crystal & symmetry & theory & remark & result \\
\hline
K$_2$ThSnSe$_2$S$_2$ & #10 & WC & doubtful & hole conductivity effective mass (directional harmonic mean) 0.510 mₑ \\
Na3Ag3Sb2 & R-3m & rev-vdW-DF2 & doubtful: the gap is so narrow that the bands may be inverted & hole conductivity effective mass (directional harmonic mean) 0.240 mₑ \\
Al$_2$TeS & #12 & rev-vdW-DF2 & - & hole conductivity effective mass (directional harmonic mean) 0.423 mₑ; Hill-averaged shear modulus G$_H$ 13.13 GPa; Hill-averaged Young's modulus 34.02 GPa; frequency of the highest optical mode at Γ in the computed cell 450.5 1/cm; mixing energy relative to AlTe and AlS in the P-3m1 structure 38.98 meV/atom; Poisson's ratio from the Hill-averaged bulk and shear moduli 0.295 \\
GeSe$_2$O$_8$ & #12 & r²SCAN+rVV10 & doubtful & hole conductivity effective mass (directional harmonic mean) 3.595 mₑ \\
Hf2SnGeO8 & Cmm2 & TASK & - & hole conductivity effective mass (directional harmonic mean) 1.841 mₑ \\
Ag$_4$BrCl$_3$ & #38 & DFT (PBEsol) & - & hole conductivity effective mass (directional harmonic mean) 0.574 mₑ; frequency of the highest optical mode at Γ in the computed cell 212.8 1/cm; mixing energy relative to AgCl and AgBr in the P42/mnm structure 1.562 meV/atom \\
Mg$_3$Ta$_2$O$_8$ & #166 & BLYP & doubtful & hole conductivity effective mass (directional harmonic mean) 2.534 mₑ \\
CdZn$_3$SeTe$_3$ & #160 & DFT (r2SCAN) & - & hole conductivity effective mass (directional harmonic mean) 0.240 mₑ \\
Hf$_4$Au$_4$InGa$_3$ & #215 & DFT (PBEsol) & - & hole conductivity effective mass (directional harmonic mean) 0.522 mₑ; Hill-averaged shear modulus G$_H$ 56.32 GPa; Hill-averaged Young's modulus 148.1 GPa; frequency of the highest optical mode at Γ in the computed cell 194.0 1/cm; mixing energy relative to HfAuIn and HfAuGa in the F-43m structure 8.944 meV/atom; Poisson's ratio from the Hill-averaged bulk and shear moduli 0.315 \\
Li$_2$YAlSe$_2$S$_2$ & #5 & DFT (r2SCAN) & - & hole conductivity effective mass (directional harmonic mean) 1.383 mₑ \\
Ba$_2$CaF$_6$ & #71 & DFT (PBEsol) & doubtful & hole conductivity effective mass (directional harmonic mean) 3.937 mₑ \\
BaSrBiInS$_5$ & #36 & AM05 & - & hole conductivity effective mass (directional harmonic mean) 0.812 mₑ \\
CsNbO$_3$ (cesium niobate) & #160 & DFT-LDA & doubtful & hole conductivity effective mass (directional harmonic mean) 1.684 mₑ \\
Mg$_3$ZnSe$_2$Te$_2$ & #38 & HISS & doubtful & hole conductivity effective mass (directional harmonic mean) 0.435 mₑ \\
HfTiSi$_2$S$_8$ & #119 & DFT-LDA & - & hole conductivity effective mass (directional harmonic mean) 0.973 mₑ \\
Al$_6$As$_5$Sb & #115 & DFT (PBEsol) & doubtful & hole conductivity effective mass (directional harmonic mean) 0.251 mₑ \\
Ba$_2$ScAuO$_4$ & #123 & DFT-LDA & - & hole conductivity effective mass (directional harmonic mean) 0.893 mₑ; Hill-averaged shear modulus G$_H$ 36.49 GPa; Hill-averaged Young's modulus 98.30 GPa; elastic constant C$_{11}$ 191.1 GPa; elastic constant C$_{12}$ 58.86 GPa \\
K$_2$H$_2$Te & #15 & r²SCAN+SOC & doubtful & hole conductivity effective mass (directional harmonic mean) 2.051 mₑ \\
Ba$_2$Ga$_2$Al$_2$Se$_3$S$_5$ & #1 & DFT (PBEsol) & - & hole conductivity effective mass (directional harmonic mean) 0.669 mₑ; Hill-averaged shear modulus G$_H$ 17.86 GPa; Hill-averaged Young's modulus 45.35 GPa; frequency of the highest optical mode at Γ in the computed cell 458.0 1/cm; mixing energy relative to BaGaAlS$_4$ and BaGaAlSe$_4$ in the P4/nbm structure 5.263 meV/atom; Poisson's ratio from the Hill-averaged bulk and shear moduli 0.270 \\
SrCaO$_2$ & #166 & MN15-L & - & hole conductivity effective mass (directional harmonic mean) 0.891 mₑ \\
In3Al2P3As2 & R3m & DFT (r2SCAN) & - & hole conductivity effective mass (directional harmonic mean) 0.228 mₑ \\
Na$_2$ZrF$_6$ (sodium hexafluorozirconate) & #162 & r²SCAN+D3(BJ) & doubtful & hole conductivity effective mass (directional harmonic mean) 8.016 mₑ \\
PtSn2Se6 & R-3 & vdW-DF-cx & doubtful: the gap is so narrow that the bands may be inverted & hole conductivity effective mass (directional harmonic mean) 0.201 mₑ \\
Bi2InTeSe3Cl & Cm & DFT (r2SCAN) & doubtful & hole conductivity effective mass (directional harmonic mean) 0.492 mₑ \\